Simulation summary

## trigonal PtTiTe4 (space group P-3m1)
BEEF-vdW results
remark: doubtful: it includes the strain energy of another functional's geometry
formation energy from the elements: -0.48 eV/atom

## hexagonal LiYO2 (space group P63/mmc)
TASK results
absorption edge at α = 10 μm⁻¹: 6.697 eV
reflectivity R(λ = 589 nm): 6.339 %
refractive index n (λ = 589 nm): 1.673
Im(ñ) at 589 nm: 0.000
refractive index n (λ = 193 nm): 2.103
Im(ñ) at 193 nm: 0.093

## monoclinic FeRuBi2O6 (space group Cm)
DFT-r2SCAN results
electronic density of states near the Fermi level (within about 0.2 eV): 0.280 states/eV per atom
spin polarization near the Fermi level: -99.81 %
maximum site-projected spin moment: 4.049 μ_B

## hexagonal Ti2S (space group P63/mmc), using the Ti2Se cell parameters
DFT-r2SCAN results
mean distance to the closest neighbouring atom: 2.538 Å
avg. NN distance at the S site (6 neighbors): 2.538 Å

## alpha-aluminum trifluoride
DFT-PBEsol results
lowest ω_opt(Γ) (< 0 if imaginary): 83.62 cm⁻¹
mean clamped-ion dielectric constant: 1.971
direction-averaged n(0): 1.404
birefringence n_∥ − n_⊥ relative to the optic axis: 0.001
lab value: refractive index = 1.38 (average index)

## orthorhombic Hf2B3C (space group Imm2), -3% uniaxial strain parallel to [010]
DFT-PBEsol results
electronic density of states near the Fermi level (within about 0.2 eV): 0.277 states/eV per atom
E(ε) − E(0): 8.081 meV atom⁻¹
uniaxial stress (+ tensile, − compressive): -9.224 GPa

## HfZrMo4O16 (space group C2/m), +3% uniaxial strain along [100]
PET-OMAD-S (machine-learned potential) results
V/N: 16.8 Å³ per atom

## monoclinic Zn3Pb3SeTe5 (space group Cm)
MACE-MPA-0 (machine-learned potential) results
remark: doubtful: it relaxed to a cell whose proportions differ from the given one's by over 8%; without LO-TO splitting
ω_max(Γ): 224 cm⁻¹

## orthorhombic Cu2Rh5 (space group Immm)
BEEF-vdW results
remark: doubtful: it includes the strain energy of another functional's geometry
formation energy from the elements: 0.07 eV/atom

## MgCu2-type Al2Gd
DFT-PBEsol results
lattice parameter a: 7.832 Å
ρ_calc: 5.841 g/cc
mean distance to the closest neighbouring atom: 2.928 Å
lab value: a = 7.906 Å (Cu2Mg type), density = 5.689 g/cm³ (X-ray density)

## Ag3TlGa2Se6 (space group I-4)
DFT-r2SCAN results
V/N: 26.3 Å³ per atom

## rhombohedral Ir4Ti3Mg (space group R-3m)
DFT-r2SCAN results
electronic density of states near the Fermi level (within about 0.2 eV): 1.171 states/eV per atom